With HSE, we obtain for a neutral I vacancy (next to 1 Cs, 3 In and 2 Tl) in CsTlIn2I4 (space group P2/m) (32-atom cell, from the pure elements) (remark: doubtful: it includes the strain energy of another functional's geometry) a formation energy of 2.62 eV.

With r²SCAN, we obtain for the neutral Co vacancy in RhCoP (space group P4/nmm) (24-atom cell, from the pure elements) a formation energy of 0.61 eV.